With GGA-PBEsol, we obtain for Zn at the grain boundary of a Σ3 (112)[1-10] symmetric tilt bicrystal of fcc Rh (1.41 solute atoms per nm²) (remark: the same calculation in r2SCAN missed its lab check) a solute segregation energy from its most stable site in bulk Rh to the most favourable segregation site (negative for exothermic segregation) of -0.14 eV.